DFT results

At the DFT (r2SCAN) level, Mo replacing Ti (MoTi) (site 1 of 3) in Cu3CoTi4 (space group P4mm, No. 99) (substitution level 1/16) shows a substitution energy of 0.2 eV.
According to DFT (r2SCAN), the (11-20) surface of CoNi4Cu3 (space group P3m1) (3.7 Å film) (remark: doubtful: it includes the strain energy of another functional's geometry) has a surface energy of 2.2 J/m2.
According to SevenNet-l3i5 (machine-learned potential), BiBa2I (space group R-3m, No. 166) (remark: doubtful: it relaxed to a cell whose proportions differ from the given one's by over 8%) has a bulk modulus of 20 GPa.
At the PET-MAD-S 1.6 (machine-learned potential) level, neutral interstitial Cu (Cu_i) in Sn2CdPbSe4 (space group P-1, No. 2) (32-atom cell, μi = μi(pure element)) shows a defect formation energy of 1.0 eV.